Calculated properties

At the LDA level, a 2D sheet of Sb<sub>2</sub>S<sub>3</sub> (antimony(III) sulfide) [No. 166] (2-layer stack) shows an E<sub>vac</sub> − E<sub>VBM</sub> of 5.9 eV.
According to rev-vdW-DF2, a 2D sheet of SnGeS<sub>2</sub> [No. 26] (1-layer slab) (remark: doubtful) has an electron affinity of 3.7 eV.
According to LDA, SnSi2CGe2 [Imm2] has a compression modulus of 100 GPa.
At the HSE06@PBE level, Mg3ZnS4 [P4/mmm] shows a theoretical E<sub>gap</sub> of 2.1 eV.
At the PBEsol+U level, Fe at the W position (next to 6 S) in a sheet of MoW<sub>2</sub>S<sub>4</sub>Se<sub>2</sub> (25% Fe doping) shows a net spin magnetization integrated over the cell of 2 Bohr magnetons and a maximum local spin moment of 2.908 Bohr magnetons.
According to GGA-PBE, Na<sub>3</sub>KSe<sub>2</sub> [No. 115] has a mass density of 2.474 g/cm³, a mean distance to the closest neighbouring atom of 3.049 angstrom, a lattice constant a of 5.018 angstrom, a cell length c of 7.093 angstrom, an average bond length from K to its 4 closest atoms of 3.150 angstrom and an average bond length from Na to its 4 closest atoms of 3.049 angstrom.
At the HSE06@PBE level, the (001) facet of m-hafnium dioxide (7.8 Å thick) shows an E<sub>vac</sub> − E<sub>VBM</sub> of 8.4 eV.
At the GGA-PBE level, NiPdPt<sub>2</sub>Si<sub>4</sub> [No. 6] shows a mean density of states in a window of roughly ±0.4 eV centred on E<sub>F</sub> of 0.292 states/eV per atom.
According to SevenNet-0 (machine-learned potential), the (11-20) surface of HfMoN2 [P-6m2] (5.4 Å film) has a specific surface energy of 0.6 J/m2.
At the r²SCAN level, Sn<sub>2</sub>SiGeO<sub>8</sub> [No. 71] shows a lattice constant a of 6.002 angstrom, a lattice constant b of 6.351 angstrom and a cell length c of 6.479 angstrom.
At the r²SCAN level, N at the O position (4-fold site) in CsSbP<sub>2</sub>O<sub>8</sub> [No. 147] (4.17% N doping) shows a lattice constant a of 4.849 angstrom, a cell length c of 9.321 angstrom, a mean nearest-neighbor distance d<sub>NN</sub> of the dopant site of 1.582 angstrom and a lattice volume change on a per-atom basis of 0.968 %.
At the GGA-PBEsol level, the (010) facet of Mg<sub>4</sub>Se<sub>3</sub>Te [No. 8] (4.3 Å thick) shows an electron affinity of 3.3 eV.